DFT results

We ran DFT-PBE on LaHSe (space group P63/mmc) and found that its volume is 19.8 Å³/atom.
We ran DFT-r2SCAN on Cs2SrHgF6 (space group Fm-3m) and found that its bulk modulus is 52 GPa.